{"formula": "amorphous InGaZnO4 of low density (4.75 g/cm³)", "case": "Zn atom (bonded to 4 O; 2.36 Å from the defect) at interstitial H (charge -1; as H on metal; nearest metals Ga at 1.6 Å, Zn at 2.4 Å, Ga at 3.3 Å, Zn at 3.4 Å and Zn at 3.5 Å)", "xc": "r²SCAN", "remark": "not checked against measurements; a learned potential made the glass; usually not the lowest form at this charge; without the cell's charged background, about 0.2 eV higher per unit of positive charge; with the core hole its sign may differ", "initial-state ΔBE(Zn 1s) vs. the Zn mean in the defect-free film [eV]": 0.48, "initial-state Zn 1s core-level binding energy shift relative to the same atom in the defect-free structure [eV]": -0.05}
{"formula": "silicon (Si)", "case": "Ir_{i} defect, charge 0, spin 1/2, about Cs symmetry, nucleus: Si with 1 Ir at 2.33 Å and 4 Si at 2.33 to 2.60 Å, with the most spin", "xc": "HSE", "remark": "the isotropic part lacks core polarization", "Fermi-contact hyperfine coupling a for silicon-29 [MHz]": -24.3, "²⁹Si dipolar hyperfine coupling T (A∥ = a_iso + 2T) [MHz]": -24.3}
{"formula": "SiOCH model surface of methylated a-SiO2 (2.8 Si-CH3/nm², 1.4 OH/nm²)", "case": "tris(tert-butoxy)(hydroxy)silane adsorbed, 10 Pa gas pressure, 1.45 nm² cell", "xc": "transition-state theory on ωB97M-V//r²SCAN+rVV10", "remark": "not checked against measurements; one patch of a glass that a learned potential made; the slab may have a lower form", "log10(equilibrium coverage) of the molecularly adsorbed species at 250 °C, as a fraction of sites and with reactions neglected": -5.7}
{"formula": "two-layer vdW heterostructure stacked AbA CaC with WSe2 beneath H-WSTe (Te-W-S from the bottom)", "case": "stacking listed bottom to top, anions in uppercase, layers strained to a common in-plane lattice constant", "xc": "optB86b-vdW", "remark": "not checked against measurements", "E_VBM − E_vac (top side) [eV]": -5.958, "conduction band minimum relative to the top vacuum level [eV]": -5.028}
{"formula": "clean monoclinic HfO2(-111) substrate after HCOOH adsorption", "case": "coverage 0.76 per nm², reacted: split into CHO2 (on Hf) and H (on O), 1 O-H bond opened", "xc": "HSE06-D3//r²SCAN+rVV10", "remark": "other products may be lower", "reactive chemisorption energy, gas-phase reference (negative = exothermic) [eV]": -2.82}
{"formula": "β-silicon carbide", "case": "As_{i} defect, charge state +1, 2 unpaired electrons", "xc": "HSE", "remark": "rough, as a distortion around the defect is nearly unstable", "minimum principal value of the onsite force-constant tensor Φii of the arsenic atom [eV/Å²]": 20.8, "intermediate principal value of the onsite force-constant tensor Φii of the arsenic atom [eV/Å²]": 26.6, "on-site spring constant k_max of arsenic in the direction of greatest stiffness [eV/Å²]": 28.4}
{"formula": "ruthenium (Ru)", "sg": "P63/mmc", "case": "Cr replacing Ru at the I2 fault, (0001) plane,", "xc": "r²SCAN", "remark": "not checked against measurements", "segregation energy at the site closest to the fault plane (negative = bound) [eV]": -0.106}
{"formula": "otherwise bare Si(001)-2×1 with one P atom in the nearest like top site that isn't bonded to the site", "case": "reaction Cl* + H* → HCl(g) (recombinative desorption) at the two atoms of one dimer (Si-Cl and Si-H), A = 2.36 nm² per surface cell", "xc": "HSE06-D3(BJ)//r²SCAN+rVV10", "remark": "not checked against measurements", "ΔE to the non-interacting products (reaction energy) [eV]": 2.88}